DFT results

- a-InGaZnO4 with 6.9 surface OH sites per nm², band of the antisymmetric C-H stretch of CH2 bonded to C and N (2 modes per cell) at the reacting site before the step O-H* + O-SiH2(NEt2)* → (O)2SiH2* + HNEt2 (earlier: SiH2(NEt2)2 binds at O-H and loses NEt2 as HNEt2), in-plane cell area of 1.2 nm²: rev-vdW-DF2 (remark: such values missed their lab check in r2SCAN+rVV10; one small patch, and a learned potential made the glass) harmonic wavenumber (intensity-weighted mean) 2954 cm-1
- loss of one O atom from adsorbed HCHO to the Ir(111) surface, leaving CH2* and O*, at a CO precoverage of 7.8 per nm², in-plane cell area 1.03 nm²: RPBE//rev-vdW-DF2 (remark: the layer rearranges into a higher form than its reference, and a lower one may exist; the reactant is unbound in this method, so this means little) activation barrier from the adsorbed reactant 1.18 eV
- N2H4* → NH2NH* + H* on Ru(10-15) precovered with 2.2 tmm nm⁻², 1.35 nm² cell, tmm: trimethylenemethane: optB88-vdW//rev-vdW-DF2 (remark: not checked against measurements; the layer rearranges into a lower form than its reference; the layer has a lower arrangement that the search missed; the search may have missed a lower arrangement of the layer) reaction energy (each species adsorbed separately) -0.45 eV
- perovskite-type CaTiO3 in which indium replaces 1 of the titanium atoms and fluorine replaces 1 of the oxygen atoms in 8 formula units, stress-free P1 cell, most stable ordering found, pseudocubic frame with a ≤ b ≤ c, single-domain state at 0 K, strain held fixed: PBEsol (remark: the same calculation in r2SCAN+rVV10 missed its lab check; functionals disagree on how polar it is; the cell is polar, so this may be a frozen ferroelectric's response; r2SCAN+rVV10 overestimates undoped CaTiO3's permittivity) mean static permittivity 110, static permittivity along a 124, static permittivity along b 135, static permittivity along c 70.0
- SiO2(101) (α-cristobalite, 4.9 single silanols/nm²), reaction Al-O-H* + SiMe3(NMe2) → Al-O-SiMe3* + HNMe2 (next cycle's ligand exchange; following O-H* + AlMe3 → O-AlMe2* + CH4 and then O-AlMe2* + H2O → O-AlMe(OH)* + CH4 and then O-AlMe(OH)* + H2O → O-Al(OH)2* + CH4; the grafted Al is bonded to one O and one OH of the surface), in-plane supercell area of 1.63 nm²: rev-vdW-DF2//r2SCAN+rVV10 (remark: not checked against measurements; the starting surface has a lower form) reaction energy (from the separated reactants to the separated products) -0.82 eV, reaction energy (from the separated reactants to the separated products, at the best site found) -0.91 eV, reaction energy (from the separated reactants to the adsorbed products, before desorption) -1.01 eV, desorption energy of the gaseous product 0.20 eV
- vapor-phase conversion of Al(C2H5)F2 and Zn(C2H5)2 into Al(C2H5)2F and Zn(C2H5)F by exchange of ligands: collision-limit rate theory on ωB97M-V//ωB97X-D3(BJ) (remark: not checked against measurements; no saddle was found, and the real rate may be far lower; one step's saddle wasn't found in DFT) log10 of an upper bound on the rate constant in cm³ molecule⁻¹ s⁻¹ (100 °C, high-pressure limit) -20.1, log10 of an upper bound on the rate constant in cm³ molecule⁻¹ s⁻¹ (200 °C, high-pressure limit) -17.8, log10 of an upper bound on the rate constant in cm³ molecule⁻¹ s⁻¹ (300 °C, high-pressure limit) -16.3, log10 of an upper bound on the rate constant in cm³ molecule⁻¹ s⁻¹ (400 °C, high-pressure limit) -15.3
- Al(N(CH3)2)Cp adsorbed on Al-terminated D023-ZrAl3(110): rev-vdW-DF2 (remark: this method missed its lab check) formation energy (against Al(s), CH4(g), NH3(g) and H2(g)) 5.31 eV
- zinc-blende carborundum, scandium substituting for silicon, most stable geometry for each charge state: DD-r2SCAN (remark: the spin is unsure; not checked against measurements) transition level above valence band (+1/0) 0.21 eV, pressure coefficient of the transition level's height above the valence band (+1/0) 2 meV/GPa, pressure coefficient of the transition level's depth below the conduction band (+1/0) -3 meV/GPa
- Si(100)-(2×1):H with H–Si–Si–H dimers, Ta atom (in a molecule with no bond to the surface; bonded to 5 N) of intact adsorbed Ta(NMe2)5, at a coverage of 0.85/nm²: r2SCAN ΔSCF on r2SCAN+rVV10 geometries (remark: its lab check passed, but had no case like this; its calibration, in a metal, may not carry over; less sure for a transition metal in a compound) core-level Ta 4f7/2 binding energy (from the vacuum level of the adsorbate-free surface, calibrated to one measured line) 28.69 eV
- cassiterite (tin(IV) oxide), osmium substituting for tin, charge +1, spin 3/2, about D2h symmetry, nucleus: Sn with 6 O at 2.05 to 2.12 Å, 3.72 Å from the atom with the most spin, mean of 4 alike: HSE06 (remark: the isotropic part lacks core polarization) isotropic ¹¹⁹Sn hyperfine coupling a -14.8 MHz, axial ¹¹⁹Sn hyperfine coupling b (A∥ = a + 2b) -1.68 MHz
- amorphous Ga2O3, O atom (neighbours Ga at 1.80 Å (which has 4 O), Ga at 1.84 Å (4 O), Ga at 2.10 Å (5 O); 2.5 Å from the defect) at an O vacancy (charge 0; the missing O was bonded to 4 Ga; nearest metals Ga at 1.2 Å, Ga at 1.7 Å, Ga at 2.2 Å, Ga at 2.5 Å and Ga at 3.5 Å): LAK on r2SCAN geometries (remark: such values missed their lab check; a learned potential made the glass) quadrupole coupling C_Q of ¹⁷O -5.47 MHz, field-gradient asymmetry η 0.81
- hydroxylated (111)-oriented slab of bixbyite In2O3 with 3.4 bridged OH groups per nm², C atom (in C2H3O2; bonded to 3 H and C) of the adsorbed product of the step OH* + AcOH → OAc* + H2O, at a coverage of 0.56/nm²: r2SCAN ΔSCF on r2SCAN+rVV10 geometries (remark: not checked against measurements; the product may have lower forms) core-level C 1s binding-energy shift (relative to C bonded to 3 H and C in gaseous AcOH) -1.72 eV, initial-state part of the C 1s shift (relative to C bonded to 3 H and C in gaseous AcOH) -0.58 eV, final-state (screening) part of the C 1s shift (relative to C bonded to 3 H and C in gaseous AcOH) -1.14 eV
- the reaction CH3CH(CH3)NCCH3* → CH3CH(CH3)NCCH2* + H* on Al/Cu-terminated η2-CuAl(001) (axes b < c < a): r2SCAN+rVV10//rev-vdW-DF2 (remark: the same calculation in rev-vdW-DF2 missed its lab check) activation barrier from the adsorbed reactant 1.25 eV
- alpha-germanium, nickel on a lattice site, N_defect = 1E+20 cm-3, zero defect charge: r2SCAN + T-matrix and Boltzmann transport (remark: this method missed its lab check; rough, as its electronic state depends on the k-points) mean phonon-defect scattering rate (0.5 THz) 3.6 ns⁻¹, mean phonon-defect scattering rate (1 THz) 550 ns⁻¹, mean phonon-defect scattering rate (1.5 THz) 46 ns⁻¹, mean phonon-defect scattering rate (2 THz) 50 ns⁻¹, mean phonon-defect scattering rate (3 THz) 86 ns⁻¹, mean phonon-defect scattering rate (4 THz) 16 ns⁻¹
- GaP [F-43m], O on P's site at the P core of the 30° Shockley partial, Burgers vector 1/6⟨112⟩, line along ⟨110⟩, glide plane (111), core structure: glide set, with its core atoms paired along the line, one defect per 15.4 Å of line: r2SCAN (remark: this method missed its lab check in Si; includes the potential of a charged line, which depends on the cell) binding energy to the dislocation (positive if they attract, Fermi level 0.29 eV above the valence band) 0.90 eV, binding energy to the dislocation (positive if they attract, Fermi level 1 eV above the valence band) 2.32 eV
- gas-phase abstraction MoH2(EtCp)2 + OH → MoH(EtCp)2 + H2O: ωB97M-V//ωB97X-D3(BJ) (remark: this method missed its lab check on transition metals' reaction enthalpies) reaction enthalpy at 298 K -213.9 kJ/mol, Gibbs energy of reaction at 100 °C and 1 bar -216.7 kJ/mol, Gibbs energy of reaction at 200 °C and 1 bar -217.2 kJ/mol, Gibbs energy of reaction at 300 °C and 1 bar -217.6 kJ/mol, Gibbs energy of reaction at 400 °C and 1 bar -217.9 kJ/mol
- oxygen monovacancy in the near-interface region of nitrogen-incorporated SiO2 on the 4H-SiC polar faces, 5.6 Å into the amorphous SiO2 from interface 1, the Si face, (0001), of 4H-SiC against nitrided SiO2, total charge 0, reaction: Si-Si + H2O → Si-OH + H-Si: r2SCAN + transition-state theory with a kT/h prefactor (remark: one path at one site in one model; may include a change elsewhere in the stack; not checked against measurements) log10 of the zero-point-corrected forward rate per second (at 125 °C) -0.5, log10 of the zero-point-corrected forward rate per second (at 400 °C) 5.2, log10 of the zero-point-corrected reverse rate per second (at 125 °C) -31.3, log10 of the zero-point-corrected reverse rate per second (at 400 °C) -13.0
- strontium and hafnium co-doped zinc blende GaN, 4.17 at.% Sr and 4.17 at.% Hf on the cation sublattice, fully relaxed, single Ga44Sr2Hf2N48 SQS: r2SCAN (remark: not checked against measurements) energy relative to the wurtzite phase 37.7 meV per formula unit
- AlOs [Pm-3m], vacancy-mediated copper diffusion, Al-site substitutional–vacancy pair, vacancy also on the Al site: RPBE on r2SCAN geometries (remark: not checked against measurements; an upper bound; a lower path may be missing; activation energies built on it missed their lab check) migration barrier (in all three dimensions) 3.06 eV, top of the highest hop in which the guest moves (above the lowest guest-vacancy pair) 1.15 eV
- V_O + 2H defect close to the β-Ga2O3(-201)/amorphous SiO2 interface, 1.0 Å into β-Ga2O3 from interface 1: r2SCAN (remark: one site in one model; the passivant doesn't stay bonded at the defect; its depth differs with its charge; this method missed its lab check) O-H bond length (charge state +2) 0.976 Å, harmonic O-H stretch wavenumber (charge state +2) 3526 cm-1, anharmonic O-H stretch wavenumber (charge state +2) 3288 cm-1, harmonic O-D stretch wavenumber (charge state +2) 2567 cm-1, anharmonic O-D stretch wavenumber (charge state +2) 2441 cm-1
- Pca2_1 Hf0.5Zr0.5O2 (100) slab in vacuum (6 cation layers), P along c, Hf/Zr alternating planes, 1×2, bare, 1×Be_Hf and 1×V_O per 51 Å² cell, dopants in cation layer 2 from the undoped film's lower-vacuum-level face: PBEsol on r2SCAN+rVV10 geometries (remark: not checked against measurements; the doped film is only metastable) solution energy (taking up wurtzite BeO and giving off monoclinic HfO2) 1.166 eV per Be, change on doping in the vacuum-level step (face with the higher vacuum level before doping minus face with the lower vacuum level before doping) -0.22 eV
- Sn(CH3)F3 + HF → SnF4 + CH4 (gas-phase protonolysis): PBE0-D3(BJ)//ωB97X-D3(BJ) (remark: the same calculation in ωB97M-V missed its lab check on activation energies) activation enthalpy at 298 K (from separated reactants, singlet path) 112.4 kJ/mol
- single Zr adatom at an A step (with a square microfacet) of Ag(111): transition-state theory on PBEsol with r2SCAN+rVV10's prefactor (remark: the same calculation in r2SCAN+rVV10 missed its lab check on barriers; the adatom is metastable, as it's lower once it enters or rearranges the surface; functionals disagree on its spin) rate per path of hopping along the step's foot (25 °C) 1.4e+06 s⁻¹, rate per path of hopping along the step's foot (100 °C) 2.5e+07 s⁻¹, rate per path of hopping along the step's foot (250 °C) 6.8e+08 s⁻¹, rate per path of hopping along the step's foot (400 °C) 4.2e+09 s⁻¹
- hafnium zirconate [Pc], fluorine substituting for oxygen, at an O site coordinated by 1 Hf and 2 Zr (mean distance 2.11 Å), magnetic moment 0 μB in charge state +1 and 1 μB in charge state 0, metastable configuration in charge state +1: HSE06 mass-weighted displacement ΔQ between the charge states (+1/0) 1.95 amu^½ Å, largest displacement of an atom between the charge states (+1/0) 0.19 Å